Simulation summary

- Cs₂SnCd₂Te₄ in C2/m: HSE06 E_f -0.77 eV atom⁻¹